Computed values

triclinic AgCuIn₂Se₃S (space group P1) | HSE06 hybrid DFT | theoretical VBM–CBM gap: 0.97 eV
rhombohedral BeZnSeTe (space group R3m), uniaxial strain ∥ [1-100]: +4.5%, transverse dimensions constant | DSH | theoretical VBM–CBM gap: 2.45 eV
cubic Co₃Ni (space group Pm-3m), under 1.5 GPa | HISS | theoretical VBM–CBM gap: 0.00 eV
cubic MgScCu₂ (space group Fm-3m), -2% (111) biaxial strain | HSE06 hybrid DFT | theoretical VBM–CBM gap: 0.00 eV
tetragonal HgCd₂S₂Se (space group I-4m2) | PBE0 | theoretical VBM–CBM gap: 1.83 eV
cubic LiVCoAl (space group F-43m) | B1WC | theoretical VBM–CBM gap: 0.99 eV
rhombohedral LiAgPb₂I₆ (space group R3), under 4 GPa | DSH | theoretical VBM–CBM gap: 3.46 eV
orthorhombic Ca₂Pt₃Au₃Al₄ (space group Cmmm) | DFT (PBEsol) | theoretical VBM–CBM gap: 0.00 eV